DFT results

When C on Si's site next to S on O's site in α-quartz SiO2 (P3221) (in its lowest form at each charge) is calculated with r²SCAN (remark: the supercell may bias an open shell's anisotropy; not checked against measurements), the lowest principal value of the elastic dipole (positive if it expands the crystal) (charge +1, Fermi level at the valence band top) is -7.9 eV, the middle principal value of the elastic dipole (positive if it expands the crystal) (charge +1, Fermi level at the valence band top) is -4.5 eV and the highest principal value of the elastic dipole (positive if it expands the crystal) (charge +1, Fermi level at the valence band top) is 12.7 eV.
When a nearest-neighbor O_{i}–Ti_{Zr} pair in monoclinic ZrO2 (P21/c) (q = -2) is calculated with r²SCAN (remark: such values missed their lab check), the initial-state O 1s binding-energy shift from the perfect crystal (one atom 1.4 Å from the defect's centre) is -0.45 eV, the initial-state O 1s binding-energy shift from the perfect crystal (one atom 1.7 Å from the defect's centre) is -1.13 eV, the initial-state O 1s binding-energy shift from the perfect crystal (one atom 2.0 Å from the defect's centre) is -0.28 eV, the initial-state O 1s binding-energy shift from the perfect crystal (one atom 2.1 Å from the defect's centre) is -0.02 eV, the initial-state O 1s binding-energy shift from the perfect crystal (one atom 2.3 Å from the defect's centre) is -0.62 eV and the initial-state O 1s binding-energy shift from the perfect crystal (one atom 2.9 Å from the defect's centre) is -0.51 eV.
When the band of the bend of GeH bonded to B and two Ge (mixed with the rock of BH2 bonded to two Ge; the higher in wavenumber of 2 such; one mode per cell) at the reacting site after the step BH3(g) → BH2* + H* (at the two atoms of one dimer (bare Ge and bare Ge)) on clean, 2×1-reconstructed (001) face of germanium (A_cell = 2.6 nm²) is calculated with PBEsol (remark: other bonds also changed, which the equation doesn't show; the product may have lower forms), the harmonic wavenumber is 514 cm-1.
When an O atom (bonded to 2 Ga and 2 Zn; to 2 Ga and 1 Zn without the defect; 3.94 Å from the defect) at an O vacancy (charge +2; the missing O was bonded to 2 Ga and 1 Zn; nearest metals Zn at 2.0 Å, Ga at 2.2 Å, Ga at 2.9 Å, Zn at 3.3 Å and Ga at 3.5 Å) in amorphous Ga-Zn-O with Ga:Zn = 1:1 is calculated with LAK on r²SCAN geometries (remark: such values missed their lab check; a learned potential made the glass; the sign means little, as η is near 1), the quadrupole coupling C_Q of ¹⁷O is 3.45 MHz.